DFT results

When Ca2PbOsO6 (R3) is calculated with r2SCAN meta-GGA, the number of electrons in occupied 6s states per Pb atom is 1.7, the mean energy of the filled lead 6s states measured from the Fermi level is -6.79 eV, the number of electrons in occupied 6p states per Pb atom is 1.0, the mean energy of the filled lead 6p states measured from the Fermi level is -4.11 eV, the number of electrons in occupied 5d states per Os atom is 5.1 and the mean energy of the filled osmium 5d states measured from the Fermi level is -5.18 eV. When LaPt4Sn2 (I4/mcm) is calculated with r2SCAN meta-GGA, the unscreened Drude plasma frequency ħω_p is 3.93 eV, the minimum unscreened ħω_p over polarizations is 3.63 eV, the ħω of the lowest plasmon is 11.47 eV, the solar absorptivity of the opaque material is 47 %, the fraction of daylight transmitted by a 10-nm-thick film is 22 % and the hyperbolic bandwidth is 0.00 eV. When Sr2Cu3Zn2 (C2/m) is calculated with r2SCAN meta-GGA, the imaginary part of the interband dielectric function at 3 eV is 8.0 and the imaginary part of the interband dielectric function at 5 eV is 3.4. When cubic Fr2CeCuCl6 (Fm-3m) is calculated with r2SCAN+U, the electron density-of-states effective mass is 12 mₑ, the effective density of states at the conduction band edge at room temperature is 1e+21 cm^-3, the ΔE to next CB (same spin) is 0.00 eV, the ΔE from CBM to opposite-spin CBM is 0.90 eV, the hole effective mass mp* is 3.5 mₑ and the density-of-states mass md* for holes is 16 mₑ. When triclinic ordered Cs0.5Li0.5NH2SO3 (P-1) is calculated with r2SCAN meta-GGA, the hole mass along the a-axis is 3.7 mₑ and the effective hole mass 13° away from the [011] direction is 32 mₑ. We ran r2SCAN meta-GGA on monoclinic PbCd2F6 (C2/m) and found that its mh* (∥ b) is 1.1 mₑ and its mh* (∥ c) is 1.5 mₑ. When Sr7Al10 (R-3m) is calculated with r2SCAN meta-GGA, the cell volume per atom is 27.6 Å3/atom. When YAgSe2 (orthorhombic, AgErSe2 type, P212121) is measured, the density is 5.79 g/cm³ (X-ray density). When trigonal YAgSe2 (P-3m1) is calculated with r2SCAN meta-GGA, the convex hull distance ΔE_hull is 25 meV/atom, the energy of cohesion is 4.42 eV/atom and the crystallographic density Dx is 6.10 g/cm^3. We ran r2SCAN meta-GGA on Na2HBO2 (Cmcm) and found that its E_form is -1.69 eV/atom. We ran r2SCAN+rVV10 on monoclinic C10H10N4O (Cc) and found that its distance between the nearest hydrogen and nitrogen atoms is 1.01 Å, its distance between the nearest carbon and hydrogen atoms is 1.08 Å, its distance between the nearest oxygen and nitrogen atoms is 1.28 Å, its distance between the nearest carbon and nitrogen atoms is 1.30 Å and its first-neighbor distance r(C–C) is 1.39 Å. When hexagonal CaRh3GeSi (P-6m2) is calculated with r2SCAN meta-GGA, the average QTAIM atomic volume of Ca is 13.6 Å³, the average QTAIM atomic volume of Rh is 19.8 Å³, the average QTAIM atomic volume of Ge is 14.4 Å³ and the average QTAIM atomic volume of Si is 12.2 Å³. When trigonal BaLaPt2Zn2 (P-3m1) is calculated with r2SCAN meta-GGA, the hyperbolic bandwidth is 0.00 eV and the mean ε2 over 800–2500 nm (interband only, no Drude term) is 27. We ran r2SCAN meta-GGA on tetragonal Sr2Zn5Ga3 (P-4m2) and found that its hyperbolic bandwidth is 0.00 eV and its mean ε2 over 800–2500 nm (interband only, no Drude term) is 32. When BiNpBr6 (C2/m) is calculated with r2SCAN+rVV10, the Np local moment is 3.73 μ_B. When triclinic FeV(PO4)2F2 (P-1) is calculated with HSE06 hybrid DFT, the size of the largest magnetic moment inside any iron atomic sphere is 4.10 μ_B. We ran r2SCAN + SOC on orthorhombic ordered In1.5Al0.5F3 (Fmmm) and found that its spin splitting of the valence band is 0.00 meV, its α (VB spin splitting) is 0.00 eV Å, its conduction band spin-splitting energy is 0.00 meV and its spin-splitting coefficient αCB is 0.00 eV Å. We ran r2SCAN+rVV10 on tetragonal RbAtCl4 (I4/mcm) and found that its number of electrons in occupied 4p states per Rb atom is 6.0, its occupied Rb 4p band center relative to the valence band maximum is -8.82 eV, its number of electrons in occupied 6p states per At atom is 3.8, its number of electrons in occupied 3p states per Cl atom is 5.5 and its occupied Cl 3p band center relative to the valence band maximum is -1.78 eV. We ran r2SCAN+rVV10 on RbBiCuCl6 (C2) and found that its cell volume per atom is 30.6 Å3/atom. We ran r2SCAN meta-GGA on antiperovskite La3AlC and found that its modulus of elasticity in shear is 37.1 GPa, its Young modulus is 91.7 GPa, its Poisson's ratio is 0.24, its crystallographic density Dx is 5.32 g/cm^3, its inverse volume compressibility is 58.0 GPa and its universal elastic anisotropy (AU) is 0.01. When tetragonal Cs2PdI2Cl4 (I4/mmm) is calculated with r2SCAN+rVV10, the I quadrupolar coupling magnitude is 2035 MHz, the highest I NQR frequency is 611 MHz, the electric field gradient Vzz at Cl is 19.7 ×10²¹ V/m², the Cl-site field-gradient asymmetry parameter is 0.04, the Cl quadrupolar coupling magnitude is 39.0 MHz and the highest Cl NQR frequency is 19.5 MHz. When tetragonal ordered Ba0.5Sr0.5AgO2 (I4/mmm) is calculated with r2SCAN meta-GGA, the real permittivity ε′ at 633 nm is 0.01 and the optical dielectric constant (imaginary part, 633 nm) is 1.1. When SrSnVF6 (P-31c) is calculated with HSE06 hybrid DFT, the calculated energy gap is 2.36 eV. When monoclinic RbNaZrO3 (C2/c) is calculated with r2SCAN meta-GGA, the average electron effective mass is 0.53 mₑ. We ran r2SCAN meta-GGA on BaFe3Ge2 (P63/mmc) and found that its lightness in the CIE L*a*b* color space is 74, its color coordinate a* is 3, its CIELAB yellow-blue coordinate b* is 7 and its C* (CIELAB color) is 7.